First-principles data

cubic barium stannate, Au substituting for Ba, x_Au = 12.5% by DFT (r2SCAN) => calculated max. energy gap near E_F 0.927 eV, calculated energy gap between occupied and unoccupied states 0.927 eV; vs measured: undoped BaSnO3 (Pm-3m): band gap 3.0 eV
gallium bismuthide, (110)-oriented slab, ~9 Å thick, outermost Bi replaced by As by DFT (PBEsol) => avg. NN distance r_NN 2.556 Å, height difference Δz between the highest and lowest atoms 6.558 Å, distance from a substituted site to the nearest host atom in the film 2.458 Å
3R-MoSe2 [R3m], sheet, 1 layer by optB88-vdW => m_e* 0.54 m0
TaNb3Sb4 [Cm], Zr substituting for Nb (site 2 of 4), 1 in 12 by DFT (PBE) => substitutional energy -0.91 eV
lanthanum copper silicide LaCu₂Si₂ [I4/mmm] by DFT (PBE) => atomic volume 17.2 Å³/atom
ordered Ge₀.₅Si₀.₅O₂ [I4̄] by DFT (PBEsol) => calculated band gap 4.76 eV
Cd3ZnSe2S2 [Pmm2] by DFT (LDA) => formation energy from the elements -0.64 eV per atom
lead tin oxide PbSnO₂ [P4mm], 2D form, 2-layer stack by DFT (LDA) => cleavage energy 0.73 J/m2
intermetallic Li₃InGa [R3m], (112̄0) surface plane, 4.6 Å slab by DFT (PBEsol) => vacuum work function 3.53 eV
ordered HfSi₁.₅Ge₀.₅N₄ [Cm] by DFT (PBE) (remark: doubtful: it includes the strain energy of another functional's geometry) => mixing enthalpy with respect to R3m HfGe₂N₄ and R3m HfSi₂N₄ 16.14 meV/atom
Mg3ZnO4 [C2/m], N substituting for O (next to 5 Mg and 1 Zn), 12.5% N by DFT (PBE) => cell parameter a 10.12 Å, lattice constant b 3.052 Å, unit-cell parameter c 5.200 Å, avg. dopant–NN distance (6 neighbors) 2.145 Å, relative change in volume per atom 1.313 %
cubic sodium tungstate by HSE06@PBE => calculated band gap 6.66 eV